When dissociative electron attachment to gas-phase TaCl5(CO) yielding Cl⁻ and TaCl4(CO) is calculated with r2SCAN-D4//ωB97X-D3(BJ) (remark: not checked against measurements), the thermochemical onset at 0 K is -0.07 eV.

We ran r2SCAN-D4//ωB97X-D3(BJ) on the gas-phase dissociative ionization e⁻ + CoMe(CO) → CoMe + CO⁺ + 2 e⁻ (remark: not checked against measurements; the double hybrid and the other functionals disagree) and found that its thermochemical onset at 0 K is 15.69 eV.

We ran B2GP-PLYP-D3(BJ)//ωB97X-D3(BJ) on electron attachment to an isolated Ge(OH)2 molecule with dissociation into neutral Ge(OH) and the OH⁻ anion (remark: not checked against measurements) and found that its thermochemical onset at 0 K is 2.79 eV.

When the gas-phase dissociative ionization e⁻ + Si(SiH3)F → SiF + SiH3⁺ + 2 e⁻ is calculated with r2SCAN-D4//ωB97X-D3(BJ) (remark: not checked against measurements), the thermochemical onset at 0 K is 10.58 eV.

When the electron-induced cleavage of a free TeH(SiH3) molecule into neutral TeH, the SiH3⁺ fragment ion and 2 outgoing electrons is calculated with PBE0-D3(BJ)//ωB97X-D3(BJ) (remark: not checked against measurements), the thermochemical onset at 0 K is 10.85 eV.

We ran PBE0-D3(BJ)//ωB97X-D3(BJ) on the gas-phase dissociative ionization e⁻ + SnMe(OMe)2 → SnMe(OMe) + OCH3⁺ (rearranged) + 2 e⁻ (remark: not checked against measurements) and found that its thermochemical onset at 0 K is 9.10 eV.

When ion-pair dissociation of gaseous Co(SiH3) into Co⁺ and SiH3⁻ by electron impact is calculated with ωB97M-V//ωB97X-D3(BJ) (remark: not checked against measurements), the thermochemical onset at 0 K is 8.48 eV.

When the gas-phase dipolar dissociation e⁻ + Mo(CO)2(NO) → Mo(CO)(NO)⁻ + CO⁺ + e⁻ is calculated with CCSD(T)//ωB97X-D3(BJ) (remark: not checked against measurements; some of this molecule's thresholds have a large triples correction; spin-contaminated), the thermochemical onset at 0 K is 14.06 eV.